Cu2TiS3 (C2/m), on the lattice of Cu2HfS3 by HISS+SOC → calculated lowest direct band-gap energy E_dir 1.899 eV
rhombohedral AlYLu2O6 (R-3, #148) by DD-r2SCANH → calculated lowest direct band-gap energy E_dir 6.647 eV
BeCdO2 (I-42d), at 12 GPa by mBEEF → calculated lowest direct band-gap energy E_dir 2.283 eV
MgZnTe2 (Pmc21), +1.2% biaxial strain in the (100) plane by r2SCANh → calculated lowest direct band-gap energy E_dir 2.597 eV
33R-SiC (R3m), +1.5% biaxial strain in the (0001) plane by PBEsol → calculated lowest direct band-gap energy E_dir 2.980 eV [expt.: unstrained SiC (3C, F-43m): smallest direct gap 6.0 eV (298 K)]
Dion–Jacobson phase Nb3Sr2CsO10 by HSE06 → calculated lowest direct band-gap energy E_dir 3.346 eV
monoclinic RhBiBr6 (C2, #5) by RS-DDH+SOC → calculated lowest direct band-gap energy E_dir 2.756 eV
orthorhombic BiLiRb2 (Cmcm, #63) by r2SCAN+SOC → calculated lowest direct band-gap energy E_dir 0.546 eV
rhombohedral ordered AgSn0.5Ge0.5Br3 (R3, #146) by r2SCAN → calculated lowest direct band-gap energy E_dir 2.943 eV
monoclinic ordered Ga0.5Al0.5Sb (P2_1/m, #11) by TPSSh → calculated lowest direct band-gap energy E_dir 0.770 eV
cubic K3SH (Pm-3m, #221) by HSE06 → calculated lowest direct band-gap energy E_dir 4.059 eV, m_h* (harmonic average over directions) 1.374 m0
rhombohedral AuK4RbAs2 (R-3m, #166), on the lattice of RbK4AuSb2 by HISS → calculated lowest direct band-gap energy E_dir 1.218 eV